Calculated properties

GGA-PBEsol run on Pd₂PtIrSi₄ in Pm finished: B0 = 194 GPa
PET-MAD-S 1.6+D3(BJ) (machine-learned potential) run on ordered In₀.₅Ga₀.₅Se₀.₇₅Te₀.₂₅ in Pm finished: B0 = 27 GPa
GGA-PBEsol run on ordered CdS₀.₅Te₀.₅ in Pmn2₁ finished: B0 = 50 GPa
r²SCAN run on K2Na3Cl5 in I4/mmm finished: B0 = 22 GPa
PET-OMat-S+D3(BJ) (machine-learned potential) run on ZnBeHgCdS₄ in Cm finished: B0 = 67 GPa
MACE-MPA-0 (machine-learned potential) run on AlSc₄YN₆ in Cm finished: B0 = 169 GPa
rigid-ion Morse (force field) run on ordered Sn₀.₅Si₀.₅O₂ in P2 finished: B0 = 8 GPa
SevenNet-0 (machine-learned potential) run on CuNa₅Sb₂ in R-3m finished: B0 = 20 GPa
PET-OMat-S (machine-learned potential) run on Sc₂YN₃ in P-3m1 finished: B0 = 177 GPa
GFN1-xTB (tight binding) run on SnSi₅ in P2₁/m finished: B0 = 82 GPa
PET-MAD-S 1.6 (machine-learned potential) run on Ca₄Si₆BC in R3 finished: B0 = 77 GPa
GGA-PBEsol run on ordered Cd₀.₂Zn₀.₈S in R3m finished: B0 = 74 GPa
r²SCAN run on chalcopyrite MgSiAs₂ finished: B0 = 66 GPa
GGA-PBE run on Zr4CoAu in I422 finished: B0 = 125 GPa
PBE+D3(BJ) run on WCu₂S₂Se₂ in Fmm2 finished: B0 = 32 GPa
PET-MAD-S 1.6 (machine-learned potential) run on SnSi₂CGe₂ in Imm2 finished: B0 = 94 GPa